DFT results

| crystal | symmetry | functional | remark | result |
|---|---|---|---|---|
| Cu$_{2}$CdO$_{4}$ | No. 141 | hybrid DFT (HSE06) | - | frequency of the strongest Raman line in HSE06 684 cm⁻¹; scattering efficiency of the strongest Raman line above 50 cm⁻¹ in HSE06 861.2 10⁻⁹ per cm and steradian; scattering efficiency of all the Raman lines above 50 cm⁻¹, longitudinal ones aside, in HSE06 1488.7 10⁻⁹ per cm and steradian; share of the strongest Raman line in the spectrum's area, in HSE06 58 %; highest vibration at Γ, without the longitudinal shift, in HSE06 706 cm⁻¹ |
| Zn$_{4}$In$_{5}$RhV$_{2}$O$_{18}$ | No. 12 | hybrid DFT (HSE06) | - | frequency of the strongest Raman line in HSE06 869 cm⁻¹; scattering efficiency of all the Raman lines above 50 cm⁻¹, longitudinal ones aside, in HSE06 957.7 10⁻⁹ per cm and steradian |
| K2NiO2 | I4/mmm | hybrid DFT (HSE06) | with a line 70% as strong at 755 cm⁻¹ | frequency of the strongest Raman line in HSE06 156 cm⁻¹ |
| NaMgBr$_{3}$ | No. 148 | hybrid DFT (HSE06) | - | frequency of the strongest Raman line in HSE06 149 cm⁻¹; scattering efficiency of the strongest Raman line above 50 cm⁻¹ in HSE06 24.9 10⁻⁹ per cm and steradian; scattering efficiency of all the Raman lines above 50 cm⁻¹, longitudinal ones aside, in HSE06 52.3 10⁻⁹ per cm and steradian; share of the strongest Raman line in the spectrum's area, in HSE06 48 %; highest vibration at Γ, without the longitudinal shift, in HSE06 267 cm⁻¹ |
| Ca$_{5}$Al$_{2}$P$_{6}$ | No. 55 | hybrid DFT (HSE06) | with a line 99% as strong at 411 cm⁻¹ | frequency of the strongest Raman line in HSE06 130 cm⁻¹ |
| BaZn(CO$_{3}$)$_{2}$ | No. 167 | hybrid DFT (HSE06) | with a line 88% as strong at 251 cm⁻¹ | frequency of the strongest Raman line in HSE06 115 cm⁻¹ |
| LTT Nd$_{2}$NiO$_{4}$ | - | hybrid DFT (HSE06) | with a line 94% as strong at 137 cm⁻¹ | frequency of the strongest Raman line in HSE06 472 cm⁻¹ |
| SrGe2Br6 | Pa-3 | hybrid DFT (HSE06) | with a line 91% as strong at 233 cm⁻¹ | frequency of the strongest Raman line in HSE06 97 cm⁻¹ |
| KSnF$_{3}$ | No. 62 | hybrid DFT (HSE06) | with a line 83% as strong at 398 cm⁻¹ | frequency of the strongest Raman line in HSE06 432 cm⁻¹ |
| LiCuO$_{2}$ | No. 14 | hybrid DFT (HSE06) | with a line 83% as strong at 599 cm⁻¹ | frequency of the strongest Raman line in HSE06 535 cm⁻¹ |
| Mg(NO$_{3}$)$_{2}$ | No. 205 | hybrid DFT (HSE06) | with a line 84% as strong at 141 cm⁻¹ | frequency of the strongest Raman line in HSE06 1181 cm⁻¹ |
| BeZr$_{6}$Cl$_{12}$ | No. 2 | hybrid DFT (HSE06) | with a line 93% as strong at 214 cm⁻¹ | frequency of the strongest Raman line in HSE06 226 cm⁻¹ |
| delafossite CuAlO$_{2}$ | No. 166 | hybrid DFT (HSE06) | with a line 77% as strong at 421 cm⁻¹ | frequency of the strongest Raman line in HSE06 773 cm⁻¹ |